First-principles data

wurtzite GaN [P6$_{3}$mc, hexagonal], complex formed by Li substituting for Ga and P substituting for N, charge +1, spin 1/2, about C1 symmetry, nucleus: N with 1 P at 1.75 Å, 2 Ga at 1.99 to 2.00 Å and 1 Li at 2.00 Å, 1.75 Å from the atom with the most spin
functional: hybrid DFT (HSE06)
remark: this charge is never the stable one
PAW-sphere p spin population of the atom: 0.040 electrons

beta-Ga$_{2}$O$_{3}$, Fe substituting for Ga, charge -1, spin 2, on the Ga site with 6 O at a mean 2.00 Å, about Cs symmetry, nucleus: O with 2 Ga at 1.81 Å and 1 Fe at 2.01 Å, 2.01 Å from the atom with the most spin
functional: hybrid DFT (HSE06)
PAW-sphere p spin population of the atom: 0.029 electrons

monoclinic ZrO2 [P21/c], Sc on Zr's site, charge +1, spin 1, about C1 symmetry, nucleus: O with 3 Zr at 2.06 to 2.14 Å, 2.73 Å from the atom with the most spin
functional: hybrid DFT (HSE06)
remark: a lower, rearranged state exists
PAW-sphere p spin population of the atom: 0.033 electrons

hexagonal La$_{2}$O$_{3}$ [P$\bar{3}$m1, trigonal], Cr substituting for La, charge -1, spin 2, about C1 symmetry, nucleus: O with 3 La at 2.27 to 2.34 Å, 3.29 Å from the atom with the most spin
functional: hybrid DFT (HSE06)
PAW-sphere p spin population of the atom: 0.005 electrons

theta-Al$_{2}$O$_{3}$, complex formed by an O monovacancy and H at an interstitial site, charge 0, spin 1/2, on the O site with 3 Al at a mean 1.79 Å, about Cs symmetry, nucleus: O with 4 Al at 1.80 to 2.01 Å, 3.43 Å from the atom with the most spin, mean of 2 alike
functional: hybrid DFT (HSE06)
remark: this charge is never the stable one
PAW-sphere p spin population of the atom: 0.009 electrons

wurtzite AlN [P6$_{3}$mc, hexagonal], complex formed by Mg substituting for Al and Zn substituting for Al, charge -1, spin 1/2, about Cs symmetry, nucleus: N with 3 Al at 1.85 to 1.86 Å and 1 Mg at 2.07 Å, 3.15 Å from the atom with the most spin
functional: hybrid DFT (HSE06)
PAW-sphere p spin population of the atom: 0.041 electrons

MgO [Fm-3m], Tc on Mg's site, charge +3, spin 1, about D4h symmetry, nucleus: O with 1 Tc at 2.01 Å and 5 Mg at 2.16 to 2.28 Å, 2.01 Å from the atom with the most spin, mean of 2 alike
functional: hybrid DFT (HSE06)
PAW-sphere p spin population of the atom: 0.071 electrons

HfO2 [Pca21], Ti on Hf's site next to interstitial H, charge -3, spin 1, about C1 symmetry, nucleus: O with 3 Hf at 2.11 to 2.18 Å and 1 Ti at 2.18 Å, 2.18 Å from the atom with the most spin
functional: hybrid DFT (HSE06)
remark: the electron may be partly the host's own
PAW-sphere p spin population of the atom: 0.002 electrons